Simulation summary

InGaZnO4 (amorphous, quench rate = 3 K/ps), O atom (bonded to 2 In, 1 Ga and 1 Zn at 1.85 to 2.52 Å), defect-free, quenched sample 8; HSE06 on r²SCAN geometries (remark: such values missed their lab check; a learned potential made the glass); nuclear quadrupole coupling constant C_Q of ¹⁷O: 3.32 MHz
amorphous In-Ga oxide (In:Ga = 1:1), O atom (bonded to 2 In and 1 Ga; 3.89 Å from the defect) at interstitial H (charge -1; as a hydroxyl; nearest metals In at 2.4 Å, Ga at 2.5 Å, In at 2.5 Å, In at 2.7 Å and Ga at 3.0 Å); HSE06 on r²SCAN geometries (remark: such values missed their lab check; a learned potential made the glass; metals trap two of the electrons, and in HSE06 such forms are almost never as stable as charge +1; includes a lasting rearrangement of the glass); nuclear quadrupole coupling constant C_Q of ¹⁷O: 4.42 MHz
a-InGaZnO (In:Ga:Zn = 1:3:2), O atom (bonded to 1 In, 1 Ga and 1 Zn; to 1 In, 1 Ga and 2 Zn without the defect; 2.49 Å from the defect) at an O vacancy holding one H (charge -1; as H on metal; the missing O was bonded to 2 In, 1 Ga and 1 Zn; nearest metals In at 2.0 Å, In at 2.2 Å, Ga at 2.2 Å, Zn at 2.3 Å and Ga at 3.5 Å); DFT (r2SCAN) (remark: such values missed their lab check; a learned potential made the glass; metals trap two of the electrons, and in HSE06 such forms are almost never as stable as charge +1); nuclear quadrupole coupling constant C_Q of ¹⁷O: 4.38 MHz; asymmetry ηQ of the quadrupole coupling tensor: 0.29
a-InGaZnO (In:Ga:Zn = 2:1:1), O atom (bonded to 3 In at 2.09 to 2.15 Å), defect-free, quenched sample 5; LAK on r²SCAN geometries (remark: such values missed their lab check; a learned potential made the glass); nuclear quadrupole coupling constant C_Q of ¹⁷O: 4.05 MHz